First-principles data

DD-RSH-CAM predicts that a vanadium dopant on a Hf site in CdI2-type HfS₂ (remark: a charge may not be stable; this method missed its lab check) has a minimum stable charge q_min of -2 e.

r²SCAN with HSE06 band edges predicts that interstitial Zn in luzonite Ga3AlAs4 (P-43m) (an ordered alloy) (remark: a further charge may be stable; a lower state may be missing; the guest may have taken a host atom's site) has a minimum stable charge q_min of 0.00 e.

r²SCAN+rVV10 with HSE06 band edges predicts that the Pt_In defect in ordered In₀.₇₅Al₀.₂₅As (P4̄3m, cubic) (chemically ordered alloy) has a minimum stable charge q_min of -1 e.

r²SCAN with HSE06 band edges gives the Nb_Zn defect in ordered Mg₀.₁₂₅Zn₀.₈₇₅Se (F4̄3m, cubic) (chemically ordered alloy, 4b site, 4 Se neighbors, mean bond length 2.47 Å) (remark: a further charge may be stable) a minimum stable charge q_min of 0.00 e.

r²SCAN with HSE06 band edges predicts that the Ir_Cd defect in zinc-blende CdS (F4̄3m, cubic) has a minimum stable charge q_min of 0.00 e.

r²SCAN with HSE06 band edges predicts that interstitial W in ScAl7N8 (Cm) (an ordered alloy) (remark: a lower state may be missing) has a minimum stable charge q_min of -2 e.

r²SCAN with HSE06 band edges predicts that the Mo_C defect in Si₂CN₄ (Aea2, orthorhombic) (remark: a charge may not be stable; a further charge may be stable; the carriers may be the host's own) has a minimum stable charge q_min of -4 e.

DD-RSH-CAM predicts that the Ag_La defect in A-La₂O₃ (remark: a further charge may be stable; a lower state may be missing) has a minimum stable charge q_min of -4 e.

hybrid DFT (HSE06) gives the Pdᵢ defect in YAG (Al₅Y₃O₁₂) (remark: a lower state may be missing; a further charge may be stable; this method missed its lab check) a minimum stable charge q_min of 0.00 e.

hybrid DFT (HSE06) gives interstitial Au in HfZrO4 (P21) (an ordered alloy) (remark: a lower state may be missing; the carriers may be the host's own; a further charge may be stable; this method missed its lab check) a minimum stable charge q_min of -1 e.

DD-RSH-CAM gives the Ba_Al defect in ordered In₀.₂₅Al₀.₇₅As (P4̄3m, cubic) (chemically ordered alloy) (remark: this method missed its lab check) a minimum stable charge q_min of -1 e.

DD-RSH-CAM gives the Rh_Ge defect in alpha-quartz GeO₂ (P3₁21, trigonal) (remark: a charge may not be stable; a further charge may be stable) a minimum stable charge q_min of -3 e.

DD-RSH-CAM gives the Cr_Al defect in ordered In₀.₂₅Al₀.₇₅P (P4̄3m, cubic) (chemically ordered alloy) (remark: this method missed its lab check) a minimum stable charge q_min of -1 e.

r²SCAN+rVV10 with HSE06 band edges gives the Tiᵢ defect in CdTe (remark: a lower state may be missing; a further charge may be stable) a minimum stable charge q_min of 0.00 e.

hybrid DFT (HSE06) gives the Hᵢ defect in trigonal Te (P3₁21, trigonal) (remark: a charge may not be stable; this method missed its lab check) a minimum stable charge q_min of -1 e.

r²SCAN+rVV10 with HSE06 band edges gives Bi on Te's site in Mg3CdTe4 (P-43m) (an ordered alloy) (remark: this method missed its lab check) a minimum stable charge q_min of -1 e.